Cs6Fe2O5 [Cm], Cr_{Fe} defect (site 1 of 2), 1-in-4 replacement / DFT-LDA / theoretical maximum gap around the Fermi energy 0.312 eV / theoretical HOMO-LUMO gap 0.312 eV
Zn5Cd3Hg2Se2Te8 [Pm] / BEEF-vdW (remark: doubtful: it includes the strain energy of another functional's geometry) / E_f -0.36 eV/atom
GeSe2 [Fdd2], Sc_{Ge} defect (site 1 of 2), 1-in-12 replacement / DD-RSH-CAM / theoretical maximum gap around the Fermi energy 1.134 eV / theoretical HOMO-LUMO gap 0.000 eV / largest local spin magnetic moment μ_spin 0.170 μ_B; vs measured: undoped GeSe2 (amorphous): optical gap = 2.25 eV
Fe3PtNi2, (110) slab, ≈7-Å-thick layer, indices in the ordered crystal's lattice basis / r2SCAN meta-GGA / work function Φ 4.76 eV